Calculated properties

| compound | symmetry | theory | remark | result |
|---|---|---|---|---|
| K2EuI4 | Pbam | r2SCAN+rVV10 | - | mean net atomic charge of K from Bader analysis 0.84 e; mean net atomic charge of Eu from Bader analysis 1.48 e; mean net atomic charge of I from Bader analysis -0.79 e |
| ThPu2F11 | Ibam, orthorhombic | r2SCAN+U | - | magnetization M 0.64 μB per atom |
| GeHTe | P-1 | r2SCAN+rVV10 | - | hole density-of-states effective mass 1.8 m_e; effective density of states at the valence band edge at room temperature 5.9e+19 cm^-3; energy separation ΔE to the next valence band 1.44 eV |
| C6H13O3PSe | Cc, monoclinic | r2SCAN+rVV10 | - | hole effective mass at 8 degrees from the crystallographic c direction 36 m_e |
| NiO2F | P-1, triclinic | r2SCAN+U+rVV10 | - | elastic constant C24 -0.1 GPa; elastic constant C25 1.1 GPa; elastic constant C26 0.0 GPa; elastic constant C34 0.0 GPa; elastic constant C35 2.8 GPa; elastic constant C36 0.0 GPa |
| Na2LiSnBr6 | R3, rhombohedral | r2SCAN+rVV10 shifted to the HSE06 gap | - | ordinary refractive index at 589 nm 2.09; refractive index at 589 nm for light polarized along c 2.00 |
| Ba3PuTe4 | Cmmm, orthorhombic | HSE06 | - | calculated VBM–CBM gap 0.00 eV |
| MgZr2Zn3 | P4/mmm, tetragonal | r2SCAN | - | formation energy per atom -0.23 eV/atom |
| MnNi6Rh | P4/mmm | r2SCAN | - | density of states at the Fermi level 0.96 per eV per atom |
| Mg4Sc3S8 | C2/m, monoclinic | r2SCAN | - | free-carrier plasma energy without interband screening 2.43 eV; lowest bare plasma energy over all polarisations 1.66 eV; lowest plasmon energy 1.12 eV; onset of interband transitions 3.36 eV; above-plasmon transparency window width 2.24 eV; solar absorptance of an opaque sample 78 % |
| CsCuNiF5 | Imma, orthorhombic | r2SCAN+U | - | me* along c 1.7 m_e; electron effective mass along [010] 2.3 m_e; electron mass parallel to the a-axis 11 m_e |
| In2SnBi | P4mm, tetragonal | r2SCAN+rVV10 | - | ε1 at 633 nm -35; ε2 at 633 nm 27 |
| Ca2AuSn | Fm-3m | r2SCAN | - | 5d orbital population per Au atom (occupied states) 9.8; occupied Au 5d band center relative to the Fermi level -4.13 eV; 5s orbital population per Sn atom (occupied states) 1.7; occupied Sn 5s band center relative to the Fermi level -7.00 eV; 5p orbital population per Sn atom (occupied states) 4.0; occupied Sn 5p band center relative to the Fermi level -1.46 eV |
| C10H7BrClNO | P-1, triclinic | r2SCAN+rVV10 shifted to the HSE06 gap | - | energy at which direct absorption first reaches 1 per micrometre 3.48 eV; calculated blueshift of the absorption onset from the bandgap 0.04 eV; energy at which direct absorption first reaches 10 per micrometre 3.55 eV; optical absorption coefficient for vertical transitions at a wavelength of 589 nm 0.00 per μm; ideal solar cell efficiency for a 0.5 μm thick absorber with direct absorption only 1.3 % |
| Ca2AuGa | P21/m, monoclinic | r2SCAN | - | R at λ = 450 nm 53 %; R at λ = 550 nm 65 %; R at λ = 633 nm 70 %; R at λ = 650 nm 70 % |
| Rb3UPu2S6 | C2/m, monoclinic | r2SCAN+rVV10 | - | Bader volume averaged over Rb sites 27.7 Å3; Bader volume averaged over U sites 21.3 Å3; Bader volume averaged over Pu sites 21.2 Å3; Bader volume averaged over S sites 32.3 Å3 |
| Ba2Pt4CuZn3 | P-4m2, tetragonal | r2SCAN | - | ε2^inter(3 eV) 12; ε2^inter(5 eV) 5.2 |
| V2Si2O7 | P-1, triclinic | r2SCAN+U | - | effective mass of holes at 8° to the b-axis 5.2 m_e; hole effective mass at 10° from the a* axis 7.5 m_e |
| C16H14Cl2N2O2 | P-1, triclinic | r2SCAN + spin-orbit coupling | - | spin-splitting energy ΔE (VB) 0.00 meV; coefficient α of the SOC-induced valence-band spin splitting 0.00 eV Å; conduction-band spin splitting 0.00 meV; k-linear conduction-band spin-splitting coefficient 0.00 eV Å |
| Ta5Ga2Ge | I4/mcm, tetragonal | r2SCAN | - | nearest-neighbour Ga–Ga distance 2.49 Å; closest Ta–Ga contact distance 2.60 Å; closest Ta–Ge contact distance 2.74 Å |
| Sr2Fe4CP3 | Amm2, orthorhombic | r2SCAN | - | partial DOS of Sr 4d states at EF per eV and Sr atom 0.14; partial DOS of Fe 3d states at EF per eV and Fe atom 0.54; partial DOS of C 2p states at EF per eV and C atom 0.14; partial DOS of P 3p states at EF per eV and P atom 0.12 |
| Li4MoO5 | P-1 | r2SCAN | - | hole effective mass along a direction 7° from [101] 2.6 m_e; hole effective mass along a direction 16° from [110] 3.2 m_e; hole effective mass along a direction 31° from [011] 14 m_e |
| strontium orthosilicate | P21/m, monoclinic | r2SCAN | - | bulk elastic modulus 68 GPa |
| Sr2MgTaO6 | Fm-3m, cubic | r2SCAN | - | EFG Vzz (Sr) 0.00 ×10²¹ V/m²; EFG Vzz (Mg) 0.00 ×10²¹ V/m²; EFG Vzz (Ta) 0.00 ×10²¹ V/m²; EFG Vzz (O) -3.35 ×10²¹ V/m²; electric field gradient asymmetry η at the oxygen nucleus 0.00; size of the O NMR quadrupolar coupling CQ 2.07 MHz |
| AcBeBrF4 | C2/m, monoclinic | r2SCAN | - | closest Be–F contact distance 1.52 Å; closest Ac–F contact distance 2.43 Å; closest Ac–Br contact distance 3.11 Å |
| Sr2Cu3Si5 | Ibam | r2SCAN | - | partial DOS of Sr 4d states at EF per eV and Sr atom 0.18; partial DOS of Cu 3d states at EF per eV and Cu atom 0.076; partial DOS of Si 3p states at EF per eV and Si atom 0.24 |
| Sc4RhAu3 | Pmmm, orthorhombic | r2SCAN | - | free-carrier plasma energy without interband screening 5.44 eV; lowest bare plasma energy over all polarisations 5.07 eV; lowest plasmon energy 12.12 eV; −Re(ε)/Im(ε) at a wavelength of 633 nm 0.51; solar absorptance of an opaque sample 40 %; visible light transmittance of a 10 nm film 56 % |
| IrPd2Ga2 | Cmmm, orthorhombic | r2SCAN | - | ε2^inter(0.5 eV) 14; ε2^inter(0.75 eV) 26; ε2^inter(1 eV) 24; ε2^inter(1.25 eV) 24; ε2^inter(1.5 eV) 20; ε2^inter(2 eV) 15 |
| MnZr2Se4 | C2/m, monoclinic | r2SCAN | - | magnetization M 0.00 μB per atom |
| PrFe4B4 | P42/n, tetragonal | r2SCAN | metallic, and in good metals electrons carry most of the heat | bulk/shear modulus ratio 1.42; speed of sound (longitudinal) 6.65 km s⁻¹; speed of sound (transverse waves) 4.01 km s⁻¹; mean sound speed 4.43 km s⁻¹; Debye temperature TD 594 K; lower limit of lattice thermal conductivity 1.7 W m-1 K-1 |
| Au9Ga2Bi | P6/mmm | r2SCAN | - | ε2^inter(0.5 eV) 87; ε2^inter(0.75 eV) 69; ε2^inter(1 eV) 49; ε2^inter(1.25 eV) 44; ε2^inter(1.5 eV) 41; ε2^inter(2 eV) 20 |
| NaThON | R-3m, rhombohedral | r2SCAN | - | calculated direct band gap with SOC 2.52 eV |